Calculated properties

reaction Ru(tmm)(CO)3(g) + 4 SiH2I2(g) → RuSi(s) + SiI4(g) + 2 C2H4(g) + 2 SiI2(g) + 3 CO(g) + 3 H2(g), tmm: trimethylenemethane
functional: CCSD(T) with measured sublimation enthalpies and rev-vdW-DF2's formation energy of the solid
ΔHr at 298 K: 3.12 eV

reaction TaCl5(g) + 13/2 SiHCl3(g) → TaSi2(s) + 9/2 SiCl4(g) + 13/2 HCl(g)
functional: ωB97M-V with measured sublimation enthalpies and rev-vdW-DF2's formation energy of the solid
remark: this method missed its lab check
ΔHr at 298 K: 2.94 eV

reaction MoCl5(g) + 5/2 H2(g) → Mo(s) + 5 HCl(g)
functional: CCSD(T) with measured sublimation enthalpies
ΔHr at 298 K: -1.01 eV

reaction Ru(CH2CHCHCH2)(PhEt)(g) + 24 O3(g) → Ru(s) + 12 CO2(g) + 8 H2(g) + 24 O2(g), PhEt: ethylbenzene
functional: ωB97M-V with measured sublimation enthalpies
remark: this method missed its lab check
ΔHr at 298 K: -95.58 eV

the reaction MoF5(g) + 13/8 Si2H6(g) → MoSi2(s) + 5/4 SiF4(g) + 39/8 H2(g)
functional: CCSD(T) with measured sublimation enthalpies and rev-vdW-DF2's formation energy of the solid
ΔHr at 298 K: -10.21 eV

formation of solid Ir and gaseous 9 CO2 + 51/2 O2 + 15/2 H2O from gas-phase Ir(CH2CHCH2)3 + 51/2 O3
functional: ωB97M-V with measured sublimation enthalpies
remark: this method missed its lab check
ΔHr at 298 K: -105.14 eV

reaction Rh(Me-amd)(CO)2(g) + 2 (CH3)2NNH2(g) → Rh(s) + 2 CH3NCH2(g) + 4 HCN(g) + 2 CO(g) + 11/2 H2(g), Me-amd: N,N'-dimethylacetamidinate
functional: ωB97M-V with measured sublimation enthalpies
remark: this method missed its lab check
ΔHr at 298 K: 5.67 eV

reaction Ta(CH3)3Cl2(g) + H2(g) → Ta(s) + 3 CH3(g) + 2 HCl(g)
functional: ωB97M-V with measured sublimation enthalpies
remark: this method missed its lab check
ΔHr at 298 K: 5.82 eV

reaction Sc(acac)3(g) + 6 Al(CH3)3(g) → Al3Sc(s) + 3 Al(acac)(CH3)2(g) + 4 CH3CCH(g) + 10 H2(g), acac: acetylacetonate
functional: ωB97M-V with measured sublimation enthalpies and rev-vdW-DF2's formation energy of the solid
remark: this method missed its lab check
ΔHr at 298 K: 8.86 eV

reaction 1/2 [CoCl2]2(g) + SiCl4(g) + 3 H2(g) → CoSi(s) + 6 HCl(g)
functional: ωB97M(2) with measured sublimation enthalpies and rev-vdW-DF2's formation energy of the solid
remark: the same calculation in ωB97M-V missed its lab check
ΔHr at 298 K: 1.59 eV

the reaction [RuCl2(CO)3]2(g) + 5 SiH4(g) → Ru2Si3(s) + 2 SiCl2(g) + 6 CO(g) + 10 H2(g)
functional: CCSD(T) with measured sublimation enthalpies and rev-vdW-DF2's formation energy of the solid
ΔHr at 298 K: 0.25 eV

the reaction Pt(PF3)4(g) + SiH3CH3(g) → PtSi(s) + 4 PF3(g) + H2(g) + CH4(g)
functional: CCSD(T) with measured sublimation enthalpies and rev-vdW-DF2's formation energy of the solid
ΔHr at 298 K: -0.09 eV

reaction 3 Pt(MeCp)(CH3)3(g) + 1/2 Si2Cl6(g) → Pt3Si(s) + 3 cyclo[C(CH2)CHCHCHCH](g) + 9/4 C2H4(g) + 9/2 CH4(g) + 3 HCl(g)
functional: CCSD(T) with measured sublimation enthalpies and rev-vdW-DF2's formation energy of the solid
ΔHr at 298 K: -1.41 eV

reaction Ni(dmap)2(g) + 2 SiH4(g) → NiSi2(s) + CH3N(CH3)CH2C(CH3)O(g) + CH3CHCH2(g) + CH3NCH2(g) + 4 H2(g) + H2O(g), dmap: 1-dimethylamino-2-propoxide
functional: ωB97M-V with measured sublimation enthalpies and rev-vdW-DF2's formation energy of the solid
remark: this method missed its lab check
ΔHr at 298 K: -0.24 eV

reaction TiCl4(g) + 2 SiHCl3(g) + 4 H2(g) → TiSi2(s) + 10 HCl(g)
functional: ωB97M(2) with measured sublimation enthalpies and rev-vdW-DF2's formation energy of the solid
remark: the same calculation in ωB97M-V missed its lab check
ΔHr at 298 K: 6.81 eV

reaction Co(CO)3(NO)(g) + 3/2 Al(CH3)2Cl(g) → CoAl(s) + 1/2 AlCl3(g) + HCN(g) + 4 CO(g) + 2 H2(g) + CH4(g)
functional: ωB97M-V with measured sublimation enthalpies and rev-vdW-DF2's formation energy of the solid
remark: this method missed its lab check
ΔHr at 298 K: -1.08 eV

reaction 2 RhCp(CO)2(g) + 11 AlH(CH3)2(g) → Rh2Al9(s) + 2 AlCp(g) + 5/2 C2H2(g) + 4 CO(g) + 2 H2(g) + 17 CH4(g)
functional: ωB97M(2) with measured sublimation enthalpies and rev-vdW-DF2's formation energy of the solid
remark: the same calculation in ωB97M-V missed its lab check
ΔHr at 298 K: -9.31 eV

the reaction Co(iPr-dad)2(g) + 2 SiH2Cl2(g) → CoSi2(s) + 2 CH3CN(g) + 5 C2H2(g) + 2 HCN(g) + 7 H2(g) + 4 HCl(g), iPr-dad: 1,4-diisopropyl-1,4-diazabutadiene
functional: ωB97M-V with measured sublimation enthalpies and rev-vdW-DF2's formation energy of the solid
remark: this method missed its lab check
ΔHr at 298 K: 18.42 eV

reaction 6 Al(CH3CH(CH2)CH3)3(g) + Ru(CO)5(g) → RuAl6(s) + 9 CH3CH(CH3)CH3(g) + 9 CH3C(CH2)CH3(g) + 5 CO(g)
functional: ωB97M(2) with measured sublimation enthalpies and rev-vdW-DF2's formation energy of the solid
remark: the same calculation in ωB97M-V missed its lab check
ΔHr at 298 K: 0.80 eV

reaction TiCpCl3(g) + 3 Al(CH3)3(g) → TiAl(s) + AlCp(g) + AlCl3(g) + 9/4 C2H4(g) + 9/2 CH4(g)
functional: ωB97M(2) with measured sublimation enthalpies and rev-vdW-DF2's formation energy of the solid
remark: the same calculation in ωB97M-V missed its lab check
ΔHr at 298 K: 0.87 eV

reaction Rh(C2H4)2Cp(g) + 2 AlH(CH3)2(g) → RhAl(s) + AlCp(g) + 1/3 CH2CHCCH(g) + 2 C2H4(g) + H2(g) + 8/3 CH4(g)
functional: ωB97M-V with measured sublimation enthalpies and rev-vdW-DF2's formation energy of the solid
remark: this method missed its lab check
ΔHr at 298 K: -2.73 eV

reaction Ir(acac)3(g) + SiH2Cl2(g) → IrSi(s) + 3/2 CH3CHCH2(g) + 3 CH2CO(g) + 3/2 C2H4(g) + 3/2 CO2(g) + 2 HCl(g), acac: acetylacetonate
functional: ωB97M-V with measured sublimation enthalpies and rev-vdW-DF2's formation energy of the solid
remark: this method missed its lab check
ΔHr at 298 K: 4.64 eV

reaction Ni(dmap)2(g) + H2(g) → Ni(s) + 2 CH3CHCHN(CH3)CH3(g) + 2 H2O(g), dmap: 1-dimethylamino-2-propoxide
functional: ωB97M(2) with measured sublimation enthalpies
remark: the same calculation in ωB97M-V missed its lab check
ΔHr at 298 K: 1.03 eV

reaction WOF4(g) + 5 SiH2Cl2(g) → WSi2(s) + 2 SiF2(g) + SiO(g) + 10 HCl(g)
functional: ωB97M(2) with measured sublimation enthalpies and rev-vdW-DF2's formation energy of the solid
remark: the same calculation in ωB97M-V missed its lab check
ΔHr at 298 K: 7.37 eV